Simulation summary

a bilayer of PtSSe (S-Pt-Se from the bottom) on H-MoTe2 in AbA AcB stacking (stacking listed bottom to top, anions in uppercase, layers strained to a common in-plane lattice constant) was studied in rev-vdW-DF2 (remark: not checked against measurements; sensitive to the choice of valence shells), where its energy relative to AbA BaC stacking equals 98.71 meV per unit cell and its interlayer distance between facing atomic planes equals 3.817 Å.